DFT results

According to r²SCAN+rVV10, trigonal C<sub>6</sub>H<sub>10</sub>O<sub>3</sub> (P3<sub>2</sub>) has a hole mass (in the ab plane) of 23 m_e and a hole mass (along c) of 15 m_e. At the DFT-r2SCAN level, tetragonal Rh<sub>2</sub>PdGe<sub>2</sub> (P4/mbm) shows a field gradient Vzz (Rh) of -1.09 ×10²¹ V/m², a field gradient's asymmetry (Rh) of 0.70, a field gradient Vzz (Pd) of -6.29 ×10²¹ V/m², a field gradient's asymmetry (Pd) of 0.00, a quadrupole coupling size (Pd) of 100 MHz and a highest NQR line (Pd) of 30.1 MHz. At the r²SCAN+rVV10 level, monoclinic Ba<sub>2</sub>AuSb<sub>2</sub> (C2/m) shows an interband ε2 (3 eV) of 9.6 and an interband ε2 (5 eV) of 7.4. At the r²SCAN+rVV10 level, triclinic C<sub>34</sub>H<sub>20</sub>N<sub>2</sub>O<sub>8</sub> (P-1) shows an electron mass (at 5° from [110]) of 10 m_e and an electron mass (at 6° from [1−10]) of 13 m_e. According to DFT-r2SCAN, Ta3C2P (P63/mmc) has a mean Bader basin volume (Ta) of 11.5 Å³, a mean Bader basin volume (C) of 11.7 Å³ and a mean Bader basin volume (P) of 17.4 Å³. According to r²SCAN+U, orthorhombic Mg<sub>2</sub>NiO<sub>4</sub> (Imma) has a mean electron mass of 1.10 electron masses. At the r²SCAN+SOC level, monoclinic MgPSe<sub>2</sub>S (C2/m) shows a r2SCAN gap with the coupling of 2.54 eV. According to DFT-r2SCAN, Sc2FeRh5 (Pbam) has a net moment of 0.00 μB per atom.